Computed values

Compound  Symmetry  Method  Result  measured
strontium diiodide (SrI2)  Pnma  DFT-HSE06  calculated smallest direct band-gap energy Eg,dir 4.70 eV; calculated band gap with SOC 4.47 eV; calculated lowest direct bandgap including spin-orbit interaction 4.47 eV  -
Ba2ZnZrSe5  Cmc21  r2SCAN+rVV10  calculated smallest direct band-gap energy Eg,dir 0.94 eV  -
dichloroquinacridone (C20H10Cl2N2O2)  P-1  DFT-HSE06  calculated smallest direct band-gap energy Eg,dir 2.18 eV; calculated band gap with SOC 2.04 eV  -
Ca6As2PI3  C2/m  DFT-HSE06  calculated smallest direct band-gap energy Eg,dir 2.57 eV; calculated band gap with SOC 2.15 eV; calculated lowest direct bandgap including spin-orbit interaction 2.56 eV  -
calcium yttrium oxoborate (Ca4YO(BO3)3)  Cm  DFT-HSE06  calculated smallest direct band-gap energy Eg,dir 6.25 eV; calculated band gap with SOC 6.25 eV  -
SrCuF4  I4/mcm  DFT-HSE06  calculated smallest direct band-gap energy Eg,dir 5.63 eV  -
Tl4BiCl7  C2/m  DFT-HSE06  calculated smallest direct band-gap energy Eg,dir 2.51 eV; calculated band gap with SOC 1.94 eV; calculated lowest direct bandgap including spin-orbit interaction 1.98 eV  -
tin(IV) oxide (SnO2)  Pbcn  DFT-HSE06  calculated smallest direct band-gap energy Eg,dir 3.02 eV; calculated band gap with SOC 3.02 eV; calculated lowest direct bandgap including spin-orbit interaction 3.02 eV  SnO2 (P42/mnm): band gap 3.6 eV (bulk); SnO2 (rutile, P42/mnm): band gap 3.7 eV